Calculated properties

compound  space group  theory  excess of the least direct gap over the band gap by DD-r2SCANH [eV]
AlBaSiH  P3m1, No. 156  DD-r²SCANH with spin-orbit coupling  0.43
KAuF4  Cc  DD-r²SCANH with spin-orbit coupling  0.00
ZrK2As2Se6  P-3, No. 147  DD-r²SCANH with spin-orbit coupling  0.10
β-GaSe  P63/mmc, No. 194  DD-r²SCANH with spin-orbit coupling  0.00
BiPbO2F  P-1, No. 2  DD-r²SCANH with spin-orbit coupling  0.07
UPdBa2O6  I4/m, No. 87  DD-r²SCANH with spin-orbit coupling  0.03
MgBa2Cl6  P21/c, No. 14  DD-r²SCANH with spin-orbit coupling  0.00
V2HgO6  C2/m, No. 12  DD-r²SCANH with spin-orbit coupling  0.09
Sb2O5  C2/c, No. 15  DD-r²SCANH with spin-orbit coupling  0.03
Sr2Sb2O2S3  P-1  DD-r²SCANH with spin-orbit coupling  0.21
ZrBi2Rb2Se6  P-31m, No. 162  DD-r²SCANH with spin-orbit coupling  0.00
CaCl2  P42/nmc  DD-r²SCANH  0.00
CsHSO3  R3m  DD-r²SCANH with spin-orbit coupling  0.07
Pb2CaTeO6  C2/c, No. 15  DD-r²SCANH with spin-orbit coupling  0.04
CsSbS2  C2/c, No. 15  DD-r²SCANH with spin-orbit coupling  0.00
Cs2TeO3  P321, No. 150  DD-r²SCANH with spin-orbit coupling  0.17
orthorhombic LuLaO3  -  DD-r²SCANH with spin-orbit coupling  0.09
TiOSe  Pmmn, No. 59  DD-r²SCANH with spin-orbit coupling  0.19
AgI  Fm-3m  DD-r²SCANH with spin-orbit coupling  1.84
LiLa3SnS7  P63  DD-r²SCANH with spin-orbit coupling  0.23
Cs2SiH2Br4  I4/mmm, No. 139  DD-r²SCANH with spin-orbit coupling  0.06
HgZr2O4F2  C2/m  DD-r²SCANH with spin-orbit coupling  0.04
PbGeO3  R-3, No. 148  DD-r²SCANH with spin-orbit coupling  0.26
Be2(SO4)F2  I-42m  DD-r²SCANH  0.09